Calculated properties

B3LYP-D4/C-PCM run on first intermediate in the aqueous oxidation of the Ga-As bond of Ga(OH)2(H2O)-AsH2 (a cluster model of GaAs) by Br2, 3 further explicit waters, etchant at 1 mol/L, multistep oxidation; at this point: with the bond whole and no new group other than water on the metal after the oxidant has split finished: Ga–As distance to the leaving group = 2.560 Å
B3LYP-D4/C-PCM run on first transition state in the aqueous cleavage of the Ga-As bond of Ga(OH)2(H2O)-AsH2 (a cluster model of GaAs) by acid hydrolysis with H3O⁺, 2 further explicit waters, etchant at 1 mol/L, hydrolysis; at this point: 3 H transfers finished: Ga–As distance to the leaving group = 2.425 Å, abs(ν_imag) = 1050 1/cm
B3LYP-D4/C-PCM run on sixth transition state in the aqueous oxidation of the Ga-As bond of GaCl2(H2O)-AsH2 (a cluster model of GaAs) by Br2, 3 further explicit waters, etchant at 1 mol/L, multistep oxidation; at this point: As-Br forms and H transfer finished: Ga–As distance to the leaving group = 2.510 Å, abs(ν_imag) = 41 1/cm